hexagonal TaB₂ / r²SCAN / energy of formation: -0.7 eV/atom; vs expt.: formation enthalpy = -50.2 kcal/mol
Cl–Si(O)–Si–Br dimer at a strain of −0.45% / VASP (PBE, initial state) / Si 2p shift of the right atom: 0.48 eV
ScAl₃C₃ (space group P6₃/mmc), start: r²SCAN / GW (G₀W₀@r²SCAN) / computed band gap: 1.0 eV
SnSe grown at 590 °C (anion share 1) with Na at a doping level of 10^19.77 cm⁻³ / HSE (33% exact exchange) defect energies in mass action / log10 of the holes per cm³: 19.79 / log10 of the compensating charge per cm³: 16.31 / supersaturation: -0.0331 eV
Eu₂H₂S (space group P3̄m1) / r²SCAN / energy of formation: -1.4 eV/atom
Ca₂ScNbSb₂ (space group P4̄m2) / r²SCAN+rVV10 / density: 5.04 g/cm³ / energy above competing phases: 155 meV/atom / cohesive energy: 4.30 eV/atom / states at Fermi level: 0.28 per eV per atom
LaPt₂Si₂ (space group P4/nmm), (112) surface / r²SCAN / surface energy: 1.3 J/m2
LiRhF₄ (space group P2₁/c) / HSE06 / volume: 11 Å³/atom
K5InO4 (space group Pmmn) / r²SCAN / energy of formation: -1.5 eV/atom
KTiS₂ (space group R3̄m), (101̄4) surface / PBE / surface energy: 0.2 J/m2
LaAuSi (space group P63/mmc), (10-11) surface / PBE / surface energy: 1.1 J/m2
Ruddlesden-Popper Ba₂RuO₄, (001) surface / r²SCAN+rVV10 / work function: 1.8 eV